Computed values

We ran r²SCAN+rVV10 with HSE06 band edges on orthorhombic Ru$_4$Si$_3$(001)/cubic PbS(100) (remark: this method failed a lab check: a barrier's change between two metals on one substrate) and found that its hole Schottky barrier is 0.377 eV.

When the CrRh–a-ZrO$_2$ interface is calculated with r²SCAN with HSE06 band edges (remark: a learned potential made the glass; doubtful), the hole Schottky barrier is 3.61 eV.

We ran r²SCAN+rVV10 with HSE06 band edges on Pnma ZrGe(010) on R-3m Bi2Se3(0001) (remark: this method failed a lab check: a barrier's change between two metals on one substrate) and found that its hole Schottky barrier is 0.843 eV.

When the Sb$_3$Mo–a-HfSiO$_4$ interface is calculated with r²SCAN with HSE06 band edges (remark: a learned potential made the glass; doubtful), the hole Schottky barrier is 4.32 eV.

We ran r²SCAN with hybrid band edges on the a-Zr$_{0.6}$Ba$_{0.4}$O$_{1.6}$/4H-SiC interface (remark: a learned potential made the glass) and found that its valence band offset E$_v$(4H-SiC) − E$_v$(Zr$_{0.6}$Ba$_{0.4}$O$_{1.6}$) is 2.03 eV.

We ran r²SCAN with hybrid band edges on the a-Ca$_{0.5}$La$_{0.5}$O$_{0.76}$N$_{0.33}$/4H-SiC interface (remark: a learned potential made the glass) and found that its valence band offset E$_v$(4H-SiC) − E$_v$(Ca$_{0.5}$La$_{0.5}$O$_{0.76}$N$_{0.33}$) is 0.541 eV.

When hexagonal NdGa$_2$(0001)/rhombohedral Bi$_2$GeTe$_4$(0001) is calculated with r²SCAN+rVV10 with HSE06 band edges (remark: this method failed a lab check: a barrier's change between two metals on one substrate; 4f levels left out), the hole Schottky barrier is 1.07 eV.

We ran r²SCAN with HSE06 band edges on Ta3Co on amorphous SiO2 (remark: a learned potential made the glass; doubtful) and found that its hole Schottky barrier is 5.33 eV.

We ran r²SCAN+rVV10 with HSE06 band edges on cubic LaSe(100)/cubic PbS(100) (remark: this method failed a lab check: a barrier's change between two metals on one substrate) and found that its hole Schottky barrier is 1.16 eV.

We ran r²SCAN with hybrid band edges on amorphous Sc2O3 on 4H-SiC (remark: a learned potential made the glass) and found that its valence band offset E$_v$(4H-SiC) − E$_v$(Sc$_2$O$_3$) is 2.29 eV.

When the Pt$_3$Mo–a-Al$_2$O$_3$ interface is calculated with r²SCAN with HSE06 band edges (remark: a learned potential made the glass; doubtful), the hole Schottky barrier is 3.40 eV.

We ran r²SCAN with HSE06 band edges on the TiV–a-HfO$_2$ interface (remark: a learned potential made the glass; doubtful) and found that its hole Schottky barrier is 4.17 eV.

We ran r²SCAN with HSE06 band edges on the PtSr–a-SiO$_2$ interface (remark: a learned potential made the glass; doubtful) and found that its hole Schottky barrier is 6.18 eV.

We ran r²SCAN with HSE06 band edges on PtRe on amorphous Al2O3 (remark: a learned potential made the glass; doubtful) and found that its hole Schottky barrier is 3.49 eV.

When the Ca$_3$Hf–a-Al$_2$O$_3$ interface is calculated with r²SCAN with HSE06 band edges (remark: a learned potential made the glass; doubtful), the hole Schottky barrier is 5.09 eV.

When the a-Hf$_{0.6}$La$_{0.4}$O$_{1.8}$/GaN interface is calculated with r²SCAN with hybrid band edges (remark: a learned potential made the glass), the valence band offset E$_v$(GaN) − E$_v$(Hf$_{0.6}$La$_{0.4}$O$_{1.8}$) is 0.952 eV.

When the Au$_3$Ca–a-SiO$_2$ interface is calculated with r²SCAN with HSE06 band edges (remark: a learned potential made the glass; doubtful), the hole Schottky barrier is 5.81 eV.

When AuSb on amorphous ZrO2 is calculated with r²SCAN with HSE06 band edges (remark: a learned potential made the glass; doubtful), the hole Schottky barrier is 3.23 eV.

When the a-Ta$_{0.7}$La$_{0.3}$O$_{1.34}$N$_{0.57}$/4H-SiC interface is calculated with r²SCAN with hybrid band edges (remark: a learned potential made the glass), the valence band offset E$_v$(4H-SiC) − E$_v$(Ta$_{0.7}$La$_{0.3}$O$_{1.34}$N$_{0.57}$) is 1.18 eV.

When the Ga–a-Al$_2$O$_3$ interface is calculated with r²SCAN with HSE06 band edges (remark: a learned potential made the glass; doubtful), the hole Schottky barrier is 4.38 eV.

We ran r²SCAN with hybrid band edges on the a-Ti$_{0.5}$Zr$_{0.5}$O$_{1.45}$N$_{0.36}$/4H-SiC interface (remark: a learned potential made the glass) and found that its valence band offset E$_v$(4H-SiC) − E$_v$(Ti$_{0.5}$Zr$_{0.5}$O$_{1.45}$N$_{0.36}$) is 1.10 eV.

When the a-Hf$_{0.8}$Ho$_{0.2}$O$_{1.63}$N$_{0.18}$/GaN interface is calculated with r²SCAN with hybrid band edges (remark: a learned potential made the glass; 4f levels left out), the valence band offset E$_v$(GaN) − E$_v$(Hf$_{0.8}$Ho$_{0.2}$O$_{1.63}$N$_{0.18}$) is 0.297 eV.

We ran r²SCAN+rVV10 with HSE06 band edges on Fm-3m Au(110) on R-3m Bi2Se3(0001) (remark: this method failed a lab check: a barrier's change between two metals on one substrate) and found that its hole Schottky barrier is 1.17 eV.

When the a-Ga$_{0.8}$Y$_{0.2}$O$_{1.5}$/GaN interface is calculated with r²SCAN with hybrid band edges (remark: a learned potential made the glass), the valence band offset E$_v$(GaN) − E$_v$(Ga$_{0.8}$Y$_{0.2}$O$_{1.5}$) is 1.03 eV.